First-principles data

Task: estimate the r²SCAN result for Rh$_3$Pd$_3$Pt$_4$H$_2$ in P$\bar{4}$m2, no. 115.
Answer: formation enthalpy -0.04 eV/atom

Task: estimate the r²SCAN result for Rb$_2$HgO$_2$ in R$\bar{3}$m, no. 166.
Answer: formation enthalpy -1.07 eV/atom

Q: What does r2SCAN+rVV10 give for Hf$_2$SnGeTe$_6$ in Cm, no. 8?
A: The formation enthalpy is -0.63 eV/atom.

Task: estimate the r²SCAN result for Li$_5$NdB$_{16}$O$_{28}$ in P1, no. 1.
Answer: formation enthalpy -2.63 eV/atom

Task: estimate the r2SCAN+rVV10 result for YAu$_2$ScO$_4$ in P2/m, no. 10.
Answer: formation enthalpy -2.44 eV/atom

Q: What does GGA-PBEsol give for MgZr2CF4 in P-3m1?
A: The formation enthalpy is -2.71 eV/atom.

Q: What does r2SCAN+rVV10 give for TiP$_2$Se$_2$S$_4$ in Fdd2, no. 43?
A: The formation enthalpy is -0.62 eV/atom.

Q: What does r²SCAN give for Na$_4$P$_2$O$_7$ in P2$_1$2$_1$2$_1$, no. 19?
A: The formation enthalpy is -2.42 eV/atom.
Experiment gives it a formation enthalpy of -760.8 kcal/mol, or -2.538 eV/atom (298 K).

Q: What does r2SCAN+rVV10 give for ThPdIn in P-62m?
A: The formation enthalpy is -0.81 eV/atom.

Task: estimate the r²SCAN result for NaHg$_2$O$_2$Br in P6$_2$22, no. 180.
Answer: formation enthalpy -0.91 eV/atom

Task: estimate the r2SCAN+rVV10 result for ZrTeS in P$\bar{3}$m1, no. 164.
Answer: formation enthalpy -1.39 eV/atom

Q: What does r²SCAN give for NaCaGdF$_6$ in P3, no. 143?
A: The formation enthalpy is -4.06 eV/atom.

Q: What does r²SCAN give for LaNiPbH$_2$ in P6$_3$/mmc, no. 194?
A: The formation enthalpy is -0.54 eV/atom.

Task: estimate the r²SCAN result for ScMo$_3$B$_4$ in Pmm2, no. 25.
Answer: formation enthalpy -0.60 eV/atom

Q: What does r2SCAN+rVV10 give for TaO$_2$I in Cmcm, no. 63 (no spin)?
A: The formation enthalpy is -2.32 eV/atom.

Task: estimate the r2SCAN+rVV10 result for GeBrCl in Pnma, no. 62.
Answer: formation enthalpy -0.74 eV/atom